compound; space group; system; theory; remark; result
m-HfO2; -; lithium in an interstitial position complexed with scandium replacing hafnium, charge +1, spin 1/2, about C1 symmetry, nucleus: O with 3 Hf at 2.03 to 2.18 Å, 2.79 Å from the atom with the most spin; r2SCAN on HSE06 geometries; in a test radical the isotropic part was over 25% off the all-electron value; "Fermi contact hyperfine coupling a_iso of ¹⁷O -9.03 MHz; electron–nuclear dipolar coupling constant T for ¹⁷O (A∥ = A_iso + 2T) -8.64 MHz"
α-Al2O3; R-3c; C on O's site next to Zn on Al's site, charge -1, spin 1, about C1 symmetry, nucleus: O with 3 Al at 1.81 to 1.97 Å and 1 Zn at 2.16 Å, 2.64 Å from the atom with the most spin; hybrid DFT (HSE06); -; "Fermi contact hyperfine coupling a_iso of ¹⁷O -20.8 MHz; electron–nuclear dipolar coupling constant T for ¹⁷O (A∥ = A_iso + 2T) -5.96 MHz; ¹⁷O quadrupole coupling constant 2.20 MHz; electric field gradient asymmetry parameter 0.63; site spin magnetisation (Voronoi-cell integration) 0.073 electrons; integrated s spin density inside the atomic PAW sphere 0.005 electrons"